Calculated properties

When Ru₃CeB₂ [P6/mmm, hexagonal] is calculated with r²SCAN, the density is 9.79 g/cm³, the energy above competing phases is -26 meV/atom, the cohesive energy is 6.41 eV/atom and the states at Fermi level is 0.65 per eV per atom.
We ran r²SCAN on NiLaSiH [P4/nmm, tetragonal] and found that its density is 5.84 g/cm³, its energy above competing phases is -14 meV/atom, its cohesive energy is 4.67 eV/atom and its states at Fermi level is 0.55 per eV per atom.
We ran r²SCAN on NiRb₂As₂ [Cmcm, orthorhombic] and found that its density is 4.34 g/cm³, its energy above competing phases is -27 meV/atom and its cohesive energy is 2.90 eV/atom.
When Tl₂Cd₃Sb₃ [C2/m, monoclinic] is calculated with r2SCAN+rVV10, the density is 7.91 g/cm³, the energy above competing phases is 0 meV/atom and the cohesive energy is 2.24 eV/atom.
We ran r²SCAN on BiPdU [P6₃mc, hexagonal] and found that its density is 12.29 g/cm³, its energy above competing phases is -18 meV/atom, its cohesive energy is 4.50 eV/atom and its states at Fermi level is 0.17 per eV per atom.
We ran r2SCAN+rVV10 on Pt₂NaK₃As₄ [Pc, monoclinic] and found that its density is 6.20 g/cm³, its energy above competing phases is 36 meV/atom and its cohesive energy is 3.41 eV/atom.
When LiZnP (lithium zinc phosphide) [P6₃mc, hexagonal] is calculated with r²SCAN, the density is 3.82 g/cm³, the energy above competing phases is 42 meV/atom and the cohesive energy is 2.76 eV/atom.
When GaGd₃O₆ [Cmc2₁, orthorhombic] is calculated with PBE, the density is 7.48 g/cm³, the energy above competing phases is -4 meV/atom and the cohesive energy is 6.32 eV/atom.
We ran r2SCAN+rVV10 on Mo₂Na₃Br₉ [Cm, monoclinic] and found that its density is 4.00 g/cm³ and its cohesive energy is 3.20 eV/atom.
When Co₂Cs₈S₅Br₃ [Cm, monoclinic] is calculated with r2SCAN+rVV10, the density is 3.92 g/cm³, the energy above competing phases is 75 meV/atom and the cohesive energy is 3.34 eV/atom.
When NbMnF₈ [Cmmm, orthorhombic] is calculated with r2SCAN+U+rVV10, the density is 4.06 g/cm³ and the energy above competing phases is 54 meV/atom.
We ran r²SCAN on KMn2FeS4 [P2/c] and found that its density is 2.68 g/cm³, its energy above competing phases is 40 meV/atom and its cohesive energy is 4.01 eV/atom.
When KVF₆ (potassium hexafluorovanadate(V)) [P3̄1c, trigonal] is calculated with r²SCAN, the density is 2.63 g/cm³, the energy above competing phases is 22 meV/atom and the cohesive energy is 4.42 eV/atom.
When Ga₄Cu₃Ni₉ [Pm3̄m, cubic] is calculated with r²SCAN, the density is 9.19 g/cm³, the energy above competing phases is 25 meV/atom, the cohesive energy is 4.29 eV/atom and the states at Fermi level is 0.64 per eV per atom.
We ran r2SCAN+rVV10 on Hg₇O₆Cl₂ [P1̄, triclinic] and found that its density is 9.58 g/cm³, its energy above competing phases is 33 meV/atom and its cohesive energy is 2.17 eV/atom.
When Li₂TiSiO₅ (lithium titanium silicate) [P1̄, triclinic] is calculated with r²SCAN, the density is 3.15 g/cm³ and the cohesive energy is 5.86 eV/atom.